Computed values

crystal; space group; case; method; remark; result
hafnium zirconium oxide (HfZrO4); Pc; N-for-O substitution next to an Y-for-Zr substitution, polar orthorhombic phase, Hf and Zr in alternate (001) planes, charge +1, at a 3-fold site of O, C1 symmetry, local vibrational mode: the only one, mainly a stretch of O-N; PBEsol at r2SCAN's lattice; its lab check passed, but had no case like this; harmonic vibrational frequency 1068 cm^-1
hydroxylated monoclinic HfO2(-111), with 2.3 terminal OH and 2.3 bridging OH per nm²; -; "band of the bend of OH bonded to two Hf (the lower in wavenumber of 2 such; 2 modes per cell) at the reacting site before the step O-H* + ZrCl4 → O-ZrCl3* + HCl, 1.3 nm² cell"; r2SCAN+rVV10; such values missed their lab check in r2SCAN+rVV10; "intensity-weighted ⟨ν̃_harm⟩ 937 cm^-1; harmonic frequency ω of the deuterated analog (D for H) 682 cm^-1"
Si(100)-(2×1) with 0.5 ML OH and 0.5 ML H (one of each on every dimer, OH all on one side of the row); -; "band of the bend of OH bonded to Si (mixed with the Si-O stretch of OH bonded to Si; motion of the slab's own bonds; the lower in wavenumber of 2 such; one mode per cell) at the reacting site before the step O-H* + O-MoO2Cl* → (O)2MoO2* + HCl (earlier: MoO2Cl2 binds at O-H and loses Cl as HCl), 1.2 nm² cell"; rev-vdW-DF2; -; harmonic frequency 874 cm^-1
(0001) face of beta-Si3N4 carrying 6.0 NH2 sites and 6.0 NH sites per nm²; -; "band of the bend of NH bonded to two Si (the higher in wavenumber of 2 such; 3 modes per cell) at the reacting site after the step N-H* + SiHCl3 → N-SiHCl2* + HCl, 1.5 nm² cell"; r2SCAN+rVV10; "such values missed their lab check in r2SCAN+rVV10; the product may have lower forms"; "intensity-weighted ⟨ν̃_harm⟩ 1202 cm^-1; harmonic frequency ω of the deuterated analog (D for H) 1034 cm^-1"